Computed values

r2SCAN run on monoclinic La4LuPb3Ge (C2/m, monoclinic) (remark: the magnetic order is undecided) finished: net spin moment = 0.04 μB per atom
r2SCAN run on monoclinic MnGeO4 (P2_1/c, monoclinic) finished: net spin moment = 0.00 μB per atom
r2SCAN+D4 run on trigonal HfBi6Te2 (P-3m1, trigonal) finished: net spin moment = 0.00 μB per atom
r2SCAN run on Ruddlesden-Popper Ba2ZrO4 (I4/mmm, tetragonal) finished: net spin moment = 0.00 μB per atom